First-principles data

Compound	Symmetry	Case	experimental value	Theory	Calculated E$_{g}$ [eV]
NdNi2Ge2	No. 139	-	-	DFT (PBEsol)	0.00
KIrS2	R-3m	-	-	HSE06 hybrid DFT	2.33
ordered Si$_{1.5}$Ge$_{0.5}$C$_{3}$	Cm	-	-	r2SCAN meta-GGA	0.68
(010) PtNiGe$_{2}$ surface	P2$_{1}$/m	thickness t = 5.4 Å	-	HSE06 hybrid DFT	0.00
HfTe	I4$_{1}$md	-	-	r2SCAN meta-GGA	0.00
CsPbInBr$_{4}$Cl$_{2}$	C2	-	-	HSE06 hybrid DFT	3.75
Ti3Al	P63/mmc	(10-11) surface, 16.8 Å film	bulk Ti3Al (P63/mmc): band gap = 0 eV (metallic, no gap)	HSE06 hybrid DFT	0.00
(010) Mg$_{3}$HfTi$_{2}$N$_{6}$ surface	C2/m	thickness t = 9.2 Å	-	HSE06 hybrid DFT	2.13